DFT results

Crystal & Symmetry & Case & Method & Result & lab value \\
\hline
rhombohedral Sc$_2$GeAt$_2$ & R$\bar{3}$m & - & HSE06+D3(BJ) & calculated minimum direct band gap 1.281 eV & - \\
monoclinic MgGaSiN$_3$ & Cc & (001) plane strained biaxially by -1% & PBE0 & calculated minimum direct band gap 5.993 eV & - \\
orthorhombic C$_4$H$_6$N$_2$O$_2$Ge & Pmmn & - & DD-r2SCANH & calculated minimum direct band gap 9.094 eV & - \\
cubic germanium tetrahydride & I$\bar{4}$3m & at p = 1 GPa & TPSSh & calculated minimum direct band gap 7.689 eV & - \\
K3Li2Nb5O15 & P4/mbm & - & HISS & calculated minimum direct band gap 4.308 eV & K3Li2Nb5O15 (P4bm): band gap 3.2 eV (298 K) \\
orthorhombic BaCa$_3$O$_4$ & Cmmm & at p = 3 GPa & DFT-HSE06 & calculated minimum direct band gap 4.321 eV & - \\
orthorhombic Ca$_2$SnSe$_4$ & Cmmm & - & DFT-HSE06 & calculated minimum direct band gap 1.228 eV; median of the energy distribution of optical transitions 5.986 eV & - \\
monoclinic Sn$_2$H$_2$Cl$_4$ & P2$_1$/c & (001) plane strained biaxially by +2% & DFT-HSE06 & calculated minimum direct band gap 4.368 eV & - \\
tetragonal GeCl$_2$F & I4/mmm & - & GLLB-SC & calculated minimum direct band gap 2.890 eV & - \\
ZnPb4SSe4 & I4/m & - & DFT-r2SCAN & calculated minimum direct band gap 1.257 eV & - \\
monoclinic FePSe & P2$_1$/c & +0.75% uniaxial strain parallel to [001] & vdW-DF-cx & calculated minimum direct band gap 0.640 eV & - \\
monoclinic lead zirconium oxide & P2$_1$/m & - & DFT-HSE06 & calculated minimum direct band gap 4.201 eV & - \\